At the vdW-DF2 level, a sheet of Pt3NiO8 in R-3m (1 layer) (remark: doubtful: it includes the strain energy of another functional's geometry) shows an energy of formation of -0.61 eV per atom.
According to DFT (r2SCAN), W3Mo3Al2 in Pmm2, no. 25 has an energy of formation of -0.17 eV per atom.
According to PET-OMAD-S (machine-learned potential), SnGe4C in Cm, no. 8 has an energy of formation of 0.36 eV per atom.
According to AM05, Sc8Te3Se5 in Imm2, no. 44 (remark: doubtful: it includes the strain energy of another functional's geometry) has an energy of formation of -1.47 eV per atom.
According to vdW-DF2, a 2D sheet of TaWReS6 in Cm, no. 8 (1 layer) has an energy of formation of -0.84 eV per atom.
According to PBEsol+D3(BJ), Be4SbAsN6 in Cm, no. 8 has an energy of formation of -0.60 eV per atom.
According to SevenNet-l3i5 (machine-learned potential), SiGeBi6O14 in C2, no. 5 has an energy of formation of -1.36 eV per atom.
According to r2SCAN+SOC, Rh3Si in I4/mcm, no. 140 has an energy of formation of -0.51 eV per atom.
According to DFT-PBEsol, LuIrSn in P-62m, no. 189 has an energy of formation of -0.83 eV per atom.
According to r2SCAN+rVV10, Li2OsCl6 in R-3 has an energy of formation of -1.32 eV per atom.
At the DFT (LDA) level, UCuO4 in P21/c (remark: doubtful: it includes the strain energy of another functional's geometry) shows an energy of formation of -2.47 eV per atom.
At the PET-OMat-S (machine-learned potential) level, LuPd4 in I4/m, no. 87 shows an energy of formation of -0.70 eV per atom.
At the N12 level, ZnTeO3 in Pnma, no. 62 shows an energy of formation of -1.20 eV per atom. As measured, ZnTeO3 (amorphous) has a formation enthalpy of -689.6 kJ/mol.
At the DFT (r2SCAN) level, Nb2Ni in I4/mcm, no. 140 shows an energy of formation of -0.17 eV per atom.
According to rSCAN, Al2TeSSe in Cc has an energy of formation of -0.93 eV per atom.
According to DFT (r2SCAN), Au3In3Sn in R-3, no. 148 has an energy of formation of -0.14 eV per atom.
According to DFT (r2SCAN), Ti3In2Se6 in C2/m, no. 12 has an energy of formation of -1.06 eV per atom.
At the r2SCAN+D3(BJ)-ATM level, V2CdBr6 in C2/m (remark: not the ground state) shows an energy of formation of -1.38 eV per atom.
At the DFT (r2SCAN) level, Hf5Zr3In2Bi2 in Imm2, no. 44 shows an energy of formation of -0.23 eV per atom.
At the DFT-PBEsol level, Be2Sn2PAs3 in C2 shows an energy of formation of -0.18 eV per atom.
At the r2SCAN-L level, Y3Se2 in R-3c, no. 167 (remark: doubtful: it includes the strain energy of another functional's geometry) shows an energy of formation of -1.40 eV per atom.
According to DFT (r2SCAN), Ag7PdAl in Imm2, no. 44 has an energy of formation of -0.07 eV per atom.
According to DFT (r2SCAN), SnPb3 in I-42d, no. 122 has an energy of formation of 0.09 eV per atom.
According to DFT-PBEsol, TaRu6Ga5 in Cmmm, no. 65 has an energy of formation of -0.42 eV per atom.
According to SevenNet-l3i5+D3(BJ) (machine-learned potential), B7N4P3 in Imm2 (remark: doubtful: it relaxed to a cell whose proportions differ from the given one's by over 8%) has an energy of formation of -0.62 eV per atom.
According to r2SCAN+SOC, CaRuGa2 in Pnma has an energy of formation of -0.49 eV per atom.
According to SCAN, Ca2SnS2O2 in Pbam, no. 55 (remark: doubtful: it includes the strain energy of another functional's geometry) has an energy of formation of -1.97 eV per atom.
At the r2SCAN+D3(BJ) level, Os3O6BrCl5 in Fmm2 shows an energy of formation of -0.78 eV per atom.
According to revTPSS, ScAsO4 in Cmcm (remark: doubtful: it includes the strain energy of another functional's geometry) has an energy of formation of -2.20 eV per atom.
At the DFT (r2SCAN) level, Ti2AgAl3 in Cmmm, no. 65 shows an energy of formation of -0.36 eV per atom.
At the DFT-PBEsol level, chalcopyrite BeSiAs2 shows an energy of formation of -0.20 eV per atom.
At the DFT (LDA) level, a 2D sheet of Nb2RhS6 in C2/m, no. 12 (1 layer) (remark: doubtful: it includes the strain energy of another functional's geometry) shows an energy of formation of -0.94 eV per atom.